Task: estimate the DFT (r2SCAN) result for hexagonal TiMoAlN (space group P-6m2).
Answer: resistivity from phonons at 300 K (in the basal plane) 46.01 μΩ cm, resistivity from phonons at 300 K (along c) 168.9 μΩ cm, electron-phonon coupling constant λ 0.794 and electrons' mean free path at 300 K 2.870 nm

Q: What does DFT (r2SCAN) give for tetragonal TiCoAl5 (space group P4/mmm)?
A: The resistivity from phonons at 300 K (in the basal plane) is 10.04 μΩ cm, the resistivity from phonons at 300 K (along c) is 13.89 μΩ cm, the electron-phonon coupling constant λ is 0.205 and the electrons' mean free path at 300 K is 14.11 nm.

Q: What does DFT (r2SCAN) give for tetragonal ZrTi2PdO (space group I4/mcm)?
A: The resistivity from phonons at 300 K (in the basal plane) is 67.14 μΩ cm, the resistivity from phonons at 300 K (along c) is 60.70 μΩ cm, the electron-phonon coupling constant λ is 0.582 and the electrons' mean free path at 300 K is 2.560 nm.

Q: What does DFT (r2SCAN) give for tetragonal MoCu3 (space group P4/mmm)?
A: The resistivity from phonons at 300 K (in the basal plane) is 7.645 μΩ cm, the electron-phonon coupling constant λ is 0.391 and the electrons' mean free path at 300 K is 11.05 nm.

Q: What does DFT (r2SCAN) give for tetragonal ZrTi2Ru (space group P4/mmm)?
A: The resistivity from phonons at 300 K (in the basal plane) is 25.47 μΩ cm, the resistivity from phonons at 300 K (along c) is 42.20 μΩ cm, the electron-phonon coupling constant λ is 0.507 and the electrons' mean free path at 300 K is 3.680 nm.

Task: estimate the DFT-PBEsol result for hexagonal Sc2AsTe (space group P63/mmc).
Answer: resistivity from phonons at 300 K (in the basal plane) 17.17 μΩ cm, resistivity from phonons at 300 K (along c) 150.9 μΩ cm, electron-phonon coupling constant λ 0.203 and electrons' mean free path at 300 K 8.002 nm

Q: What does DFT-PBEsol give for trigonal SrLaZn2Sb2 (space group P-3m1) (constrained to the SrLaCu2Sb2 lattice)?
A: The resistivity from phonons at 300 K (in the basal plane) is 57.77 μΩ cm, the resistivity from phonons at 300 K (along c) is 65.52 μΩ cm, the electron-phonon coupling constant λ is 0.545 and the electrons' mean free path at 300 K is 3.657 nm.

Q: What does DFT-PBEsol give for tetragonal Au4Sc (space group I4/m)?
A: The resistivity from phonons at 300 K (in the basal plane) is 9.741 μΩ cm, the resistivity from phonons at 300 K (along c) is 9.369 μΩ cm, the electron-phonon coupling constant λ is 0.181 and the electrons' mean free path at 300 K is 18.72 nm.